Calculated properties

Hafnium-site yttrium adjacent to hafnium-site lanthanum in ordered Hf0.5Zr0.5O2 (space group Pc, no. 7) (polar orthorhombic phase, Hf and Zr in alternate (001) planes, charge -1, spin 1/2, about C1 symmetry, nucleus: Hf with 7 O at 2.05 to 2.19 Å, 3.12 Å from the atom with the most spin) was studied in PBEsol on HSE06 geometries (remark: this charge is never the stable one; the isotropic part lacks core polarization), where its A_iso(¹⁷⁷Hf) equals -7.57 MHz and its ¹⁷⁷Hf anisotropic hyperfine parameter b (A∥ = a + 2b) equals -0.23 MHz.
An oxygen vacancy adjacent to hafnium-site magnesium in HfO2 (space group Pca21, no. 29) (charge -1, spin 1/2, on the O site with 3 Hf at a mean 2.10 Å, about C1 symmetry, nucleus: Hf with 7 O at 2.04 to 2.27 Å, 3.52 Å from the atom with the most spin) was studied in DD-PBE0 on HSE06 geometries (remark: hardly checked against measurements for such a metal; the electron may be partly the host's own; the orbital term is left out, and may be large; the isotropic part lacks core polarization), where its A_iso(¹⁷⁷Hf) equals 22.5 MHz and its ¹⁷⁷Hf anisotropic hyperfine parameter b (A∥ = a + 2b) equals 0.59 MHz.
An oxygen vacancy adjacent to aluminum-site hafnium in theta-Al2O3 (space group C2/m, no. 12) (charge 0, spin 1/2, on the Al site with 6 O at a mean 1.93 Å and the O site with 3 Al at a mean 1.79 Å, about Cs symmetry, nucleus: Hf with 5 O at 2.07 to 2.27 Å, part of the defect and with the most spin) was studied in DD-PBE0 on HSE06 geometries (remark: hardly checked against measurements for such a metal; the orbital term is left out, and may be large; the isotropic part lacks core polarization), where its A_iso(¹⁷⁷Hf) equals 26.3 MHz and its ¹⁷⁷Hf anisotropic hyperfine parameter b (A∥ = a + 2b) equals -17.2 MHz.
Interstitial hydrogen adjacent to hafnium-site lanthanum in zircon-type HfO4Si (charge -1, spin 1/2, about C1 symmetry, nucleus: Hf with 8 O at 2.10 to 2.40 Å, 4.07 Å from the atom with the most spin) was studied in r2SCAN on HSE06 geometries (remark: this charge is never the stable one; the isotropic part lacks core polarization), where its A_iso(¹⁷⁷Hf) equals 20.6 MHz and its ¹⁷⁷Hf anisotropic hyperfine parameter b (A∥ = a + 2b) equals 1.57 MHz.